First-principles data

HgO [Cmcm] by rev-vdW-DF2 -> magnetic moment per atom 0.00 μB per atom
NaYPd2As2 [P6_3/mmc] by DFT-r2SCAN -> magnetic moment per atom 0.00 μB per atom
BaSn2P2 [R-3m] by r²SCAN+rVV10 -> magnetic moment per atom 0.00 μB per atom
KRhAs [P4/nmm] by r²SCAN+rVV10 -> magnetic moment per atom 0.00 μB per atom
DyPd2Tl [Fm-3m] by DFT-r2SCAN (remark: 4f moments left out) -> magnetic moment per atom 0.00 μB per atom
W4B4C3 [P6_3/mmc] by DFT-r2SCAN -> magnetic moment per atom 0.00 μB per atom
Hf2BTe MAX phase by DFT-r2SCAN -> magnetic moment per atom 0.00 μB per atom
LaZrOS2 [Pnma] by r²SCAN+rVV10 (remark: the magnetic order is undecided) -> magnetic moment per atom 0.13 μB per atom
ScGaO3 [P6_3/mmc] by DFT-r2SCAN -> magnetic moment per atom 0.00 μB per atom
ordered Mg0.5Hg0.5Br2 [R-3m] by optB86b-vdW -> magnetic moment per atom 0.00 μB per atom
Rb2TlPo6 [Immm] by r²SCAN+rVV10 -> magnetic moment per atom 0.00 μB per atom
CaPI [P2_1/m] by rev-vdW-DF2 -> magnetic moment per atom 0.00 μB per atom
BaBiPo3 [P4/nmm] by r²SCAN+rVV10 -> magnetic moment per atom 0.00 μB per atom
MgCuAl [F-43m] by DFT-PBEsol -> magnetic moment per atom 0.00 μB per atom
CaPdSb [Pnma] by DFT-r2SCAN -> magnetic moment per atom 0.00 μB per atom
LiCo4AlO8 [F-43m] by DFT-r2SCAN -> magnetic moment per atom 0.00 μB per atom
BaPtN [Cmcm] by DFT-r2SCAN (remark: the magnetic order is undecided) -> magnetic moment per atom 0.07 μB per atom
NaCaGaAs2 [Cmc2_1] by DFT-HSE06 -> magnetic moment per atom 0.00 μB per atom
NaTl2GaF6 [Fm-3m] by DFT-r2SCAN -> magnetic moment per atom 0.00 μB per atom
Li3NiIr3Si [R-3m] by DFT-r2SCAN -> magnetic moment per atom 0.00 μB per atom
NaMgP [P4/nmm] by DFT-r2SCAN -> magnetic moment per atom 0.00 μB per atom
PbHgSeS [P3m1] by HSE06+D3 -> magnetic moment per atom 0.00 μB per atom
Y3CS2 [P-3m1] by DFT-PBEsol -> magnetic moment per atom 0.00 μB per atom
LaCoGeH [P4/nmm] by DFT-PBEsol -> magnetic moment per atom 0.00 μB per atom
NaAuCd4As2 [R-3m] by DFT-r2SCAN -> magnetic moment per atom 0.00 μB per atom
antifluorite Na2Se by DFT-r2SCAN -> magnetic moment per atom 0.00 μB per atom
HgBr [C2/m] by optB86b-vdW -> magnetic moment per atom 0.00 μB per atom
InS [I4/mmm] by r²SCAN+rVV10 -> magnetic moment per atom 0.00 μB per atom
ordered Sr0.5Ca0.5Pt [Amm2] by DFT-PBEsol -> magnetic moment per atom 0.00 μB per atom
PbThTe [I4/mmm] by r²SCAN+rVV10 -> magnetic moment per atom 0.00 μB per atom
Bi3Se4 [R-3m] by DFT-r2SCAN -> magnetic moment per atom 0.00 μB per atom
LaNi2P2 [I4/mmm] by DFT-r2SCAN -> magnetic moment per atom 0.00 μB per atom